First-principles data

Compound; Case; Theory; Remark; Result
a free-standing (0001) film of 7 cation layers cut from α (corundum, R-3c) Al2O3; indexed on a 4.8 × 4.8 × 13.0 Å cell, 2×2 cell, bare, doped with 1 La for Al per 78 Å² cell, dopants in the middle layers; r²SCAN+rVV10; not checked against measurements; "mean change on doping in the bond vectors of cation layer 1 (counted from the surface, mean of both faces) 0.02 Å; mean change on doping in the bond vectors of cation layer 2 (counted from the surface, mean of both faces) 0.03 Å; mean change on doping in the bond vectors of cation layer 3 (counted from the surface, mean of both faces) 0.08 Å; mean change on doping in the bond vectors of cation layer 4 (counted from the surface, mean of both faces) 0.17 Å"
a free-standing (001) film of 6 cation layers cut from polar orthorhombic (Pca21) Hf0.5Zr0.5O2; polar axis c, Hf and Zr in alternate planes, 1×2 cell, with 2 × (OH⁻ added on the positive face and H⁺ added on the negative face), doped with 1 Mg for Hf and 1 O vacancy per 53 Å² cell, dopants in the outermost cation layer at the polarization's positive face; r²SCAN+rVV10; not checked against measurements; "mean change on doping in the bond vectors of cation layer 1 (counted from the polarization's positive face) 0.48 Å; mean change on doping in the bond vectors of cation layer 2 (counted from the polarization's positive face) 0.13 Å; mean change on doping in the bond vectors of cation layer 3 (counted from the polarization's positive face) 0.05 Å; mean change on doping in the bond vectors of cation layer 4 (counted from the polarization's positive face) 0.02 Å; mean change on doping in the bond vectors of cation layer 5 (counted from the polarization's positive face) 0.01 Å; mean change on doping in the bond vectors of cation layer 6 (counted from the polarization's positive face) 0.00 Å"
a free-standing (100) film of 6 cation layers cut from polar orthorhombic (Pca21) ZrO2; polar axis c, 1×2 cell, bare, doped with 1 Nb for Zr and 1 N for O per 51 Å² cell, dopants in the outermost cation layer; r²SCAN+rVV10; not checked against measurements; "mean change on doping in the bond vectors of cation layer 1 (counted from the face near the dopants) 0.11 Å; mean change on doping in the bond vectors of cation layer 2 (counted from the face near the dopants) 0.08 Å; mean change on doping in the bond vectors of cation layer 3 (counted from the face near the dopants) 0.03 Å; mean change on doping in the bond vectors of cation layer 4 (counted from the face near the dopants) 0.01 Å; mean change on doping in the bond vectors of cation layer 5 (counted from the face near the dopants) 0.01 Å; mean change on doping in the bond vectors of cation layer 6 (counted from the face near the dopants) 0.01 Å"
free-standing (100) slab of polar orthorhombic (Pca21) Hf0.5Zr0.5O2 with 6 cation layers; c the polar axis, planes alternately Hf and Zr, 1×2 in-plane supercell, bare, 2 Hf replaced by La and 1 missing O per 51 Å² cell, dopants in the middle layers; r²SCAN+rVV10; "not checked against measurements; the doped film is only metastable"; "mean change on doping in the bond vectors of cation layer 1 (counted from the face with the higher vacuum level before doping) 0.35 Å; mean change on doping in the bond vectors of cation layer 2 (counted from the face with the higher vacuum level before doping) 0.45 Å; mean change on doping in the bond vectors of cation layer 3 (counted from the face with the higher vacuum level before doping) 0.45 Å; mean change on doping in the bond vectors of cation layer 4 (counted from the face with the higher vacuum level before doping) 0.12 Å; mean change on doping in the bond vectors of cation layer 5 (counted from the face with the higher vacuum level before doping) 0.05 Å; mean change on doping in the bond vectors of cation layer 6 (counted from the face with the higher vacuum level before doping) 0.03 Å"